DFT results

L21 Mn2TiSi by r²SCAN, quasi-harmonic to first order -> r²SCAN orientation-averaged coefficient of linear thermal expansion at 300 K 10.7 ppm/K, average linear thermal expansion coefficient from 300 to 1000 K calculated with r2SCAN 11.8 ppm/K, r2SCAN Grüneisen parameter γ at 300 K 2.17, isochoric temperature derivative of pressure at 300 K from r2SCAN 6.75 MPa/K
Th4As5S3 in P4mm, (001) surface by r²SCAN+rVV10 -> surface energy γ 0.77 J/m²
orthorhombic Ni2FeF6 in Pbcn, #60 by r²SCAN+U (remark: without scattering by spins) -> a-axis lattice thermal conductivity κ_lat at 300 K (r2SCAN+U, phonon BTE) 4.17 W/m-K, r2SCAN+U phonon thermal conductivity in the b direction at 300 K from the Boltzmann transport equation 5.55 W/m-K, phonon thermal conductivity in the c direction at 300 K from the BTE with r2SCAN+U force constants 5.45 W/m-K, largest principal value of the r2SCAN+U BTE lattice thermal conductivity tensor at 300 K 5.55 W/m-K, r2SCAN+U BTE mean phonon thermal conductivity at 300 K neglecting phonon-isotope scattering 5.11 W/m-K
rhombohedral GaSiPN4 in R-3, #148 by r²SCAN -> mass per unit volume 4.07 g/cm^3, decomposition energy ΔE_d (compound minus competing phases) -56 meV atom⁻¹, cohesive energy per atom 5.12 eV per atom
rhombohedral Bi6UO12 in R-3, #148 by r²SCAN -> V/N 16.4 A^3/atom
hexagonal GaAl3As4 in P63mc, #186 by r²SCAN -> max. principal κ_L (300 K, BTE, r2SCAN) 42.61 W/m-K
MgAgSb in I-4c2 by r²SCAN -> net spin moment 0.00 μ_B/atom
tetragonal CaPb4Se5 in I4/m, #87, temperature: 600, bands: hse06, doping: 19 by r²SCAN's bands fitted to HSE06's (with spin-orbit coupling) -> signed HSE06+SOC energy gap of the underlying bands (negative = overlap) 0.91 eV
TlPdTe in Pnma by r²SCAN -> E_form -0.30 eV per atom
Si3As4 in I-42m, (100) surface by r²SCAN+rVV10 -> surface energy γ 0.94 J/m²
Hf4SiB7 in P-6m2, spin-orbit: if heavy by Ziman's formula (on r²SCAN's electron-phonon coupling, with PBEsol's spin-orbit correction) -> relative temperature coefficient of the electron-phonon resistivity, d(ln ρ)/dT, at 300 K 0.471 % per K
orthorhombic Mn2TiO6 in Pnnm, #58 by r²SCAN+U -> shear modulus 126 GPa, tensile modulus 321 GPa
hexagonal GaMoO3 in P63/mmc, #194 by r²SCAN+U -> shear modulus 79 GPa, tensile modulus 210 GPa
monoclinic Fe2Co in C2/m, #12 by r²SCAN -> shear modulus 107 GPa, tensile modulus 273 GPa
monoclinic Sc2ZrS5 in C2/m, #12 by fully quasi-harmonic phonons in HSE06 (with r²SCAN's k-mesh correction) -> average linear thermal expansion coefficient at 300 K (HSE06, full QHA) 10.1 ppm/K
SnN2 in Pa-3 by r²SCAN -> E_form 0.35 eV per atom
CaCo5O10 in P-1 by r²SCAN+U -> maximum on-site magnetic moment 1.01 μB, magnetization 0.00 T, energetic preference for ferromagnetism over the lowest-lying alternative ordering -20 meV per magnetic atom
cubic Li7MgCu4Ge4 in P-43m, #215 by r²SCAN+rVV10 -> lowest plasma energy E_p over electric-field directions 6.11 eV, ω_p,mid/ω_p,max (principal values) 1, flat-surface solar absorptance 35 %, visible light transmittance of a film 10 nm thick 87 %, −ε′/ε″ (633 nm) 1.62, optical reflectance for 633 nm light 60 %
Li3MgHf8Zr4N16 in C2/m by r²SCAN -> E_form -1.80 eV per atom
hexagonal ThOs2 in P63/mmc, #194 by r²SCAN, from the Fermi surface -> mean plasma energy ħω_p 3.53 eV
CsAu4Ga4 in I4/m, (100) surface, another cut by r²SCAN -> surface energy γ 0.62 J/m²
tetragonal ZnBe3Se4 in P-4m2, #115 by r²SCAN+rVV10 -> mass per unit volume 4.62 g/cm^3, decomposition energy ΔE_d (compound minus competing phases) 19 meV atom⁻¹, cohesive energy per atom 3.91 eV per atom
trigonal HfZr3Tl2C2 in P3m1, #156 by r²SCAN -> resistivity ρ at 300 K 14.1 micro-ohm cm
Bi2FeGaO6 in Pc by r²SCAN+U -> E_form -1.63 eV per atom